At the r²SCAN level, GaIn2Mg9 in P4/mmm shows an average atomic basin volume of magnesium from Bader analysis of 10.8 Å3, an average atomic basin volume of indium from Bader analysis of 54.6 Å3 and an average atomic basin volume of gallium from Bader analysis of 51.4 Å3. According to r²SCAN, In2Pd2Sc in R-3m has a L* value of 78, a CIE a* of 2, a CIELAB b* of 9 and a C* (CIELAB color) of 10. At the r²SCAN level, SnAg2SrF8 in P2/m shows a density of states effective mass for electrons of 0.56 m0, an effective density of states at the conduction band edge at 300 K of 1e+19 per cm³, a spacing of the two lowest CBs of 2.94 eV, an effective mass (holes) of 9.3 m0, a hole DOS effective mass of 13 m0 and a Nv at 300 K of 1.2e+21 per cm³. According to r²SCAN, Lu6Ge4O17 in P2/c has a lutetium 5d occupation number per atom of 1.1, a Lu 5d-band center vs. VBM (occupied states) of -2.73 eV, a lutetium 4f occupation number per atom of 14, a Lu 4f-band center vs. VBM (occupied states) of -1.69 eV, a germanium 4s occupation number per atom of 0.5 and a Ge 4s-band center vs. VBM (occupied states) of -6.99 eV. At the r2SCAN+rVV10 shifted to the HSE06 gap level, CaSe in P63/mmc shows a static index of refraction (electronic only) of 2.23, a clamped-ion dielectric permittivity ε(∞) of 4.95, a real refractive index (589 nm) of 2.33, a long-wavelength refractive-index anisotropy of 0.034, an optical birefringence at 589 nm of 0.034 and a constringence of 17. Experiment gives CaSe (Fm-3m) a refractive index of 2.245 (at 656 nm). Experiment gives CaSe (rock-salt, Fm-3m) an electronic permittivity of 5.04. At the r²SCAN level, PbCaSiO5 in C2/c shows a density of states effective mass for electrons of 0.54 m0, an effective density of states at the conduction band edge at 300 K of 1e+19 per cm³, a spacing of the two lowest CBs of 2.09 eV, an effective mass (holes) of 2.2 m0, a hole DOS effective mass of 5.9 m0 and a Nv at 300 K of 3.6e+20 per cm³. According to r²SCAN, NiMoSi in Pnma has a Re(ε) at 633 nm of 4.1 and an Im(ε) at 633 nm of 24. At the r²SCAN level, MnCo2GaC in P4/mmm shows a Mn-3d N(EF) per eV per Mn atom of 0.52, a Co-3d N(EF) per eV per Co atom of 0.59, a Ga-4s N(EF) per eV per Ga atom of 0.035, a Ga-4p N(EF) per eV per Ga atom of 0.13 and a C-2p N(EF) per eV per C atom of 0.097. According to r²SCAN, Ga2CuZr6 in P-62m has a gallium 4p occupation number per atom of 2.4 and a normalized first moment of the occupied Ga 4p projected density of states about EF of -1.98 eV. According to r²SCAN, Ni4Zr3As4 in I-42m has a density of states effective mass for electrons of 0.93 m0, an effective density of states at the conduction band edge at 300 K of 2.2e+19 per cm³, a spacing of the two lowest CBs of 0.05 eV, an effective mass (holes) of 0.84 m0, a hole DOS effective mass of 2.4 m0 and a Nv at 300 K of 9.1e+19 per cm³. At the r²SCAN level, AuScY2 in Imm2 shows a DOS at the Fermi level (SOC included) of 0.80 per eV per atom. According to r²SCAN, NpYBa2O6 in C2/m has a formation energy of -3.46 eV/atom.